Computed values

TiSrO3 (P4mm), electron transport by r2SCAN + SOC => highest power factor over relaxation time (300 K) 21 ×10¹⁰ W/(m K² s), highest power factor over relaxation time (600 K) 60 ×10¹⁰ W/(m K² s), highest power factor over relaxation time (900 K) 96 ×10¹⁰ W/(m K² s)
K2SiAs2 (Ibam), electron transport by r2SCAN + SOC => Seebeck coefficient at 900 K (doping 1e+18 per cm³) -702 μV/K, Seebeck coefficient at 900 K (doping 1e+19 per cm³) -509 μV/K, Seebeck coefficient at 900 K (doping 1e+20 per cm³) -314 μV/K, Seebeck coefficient at 900 K (doping 1e+21 per cm³) -145 μV/K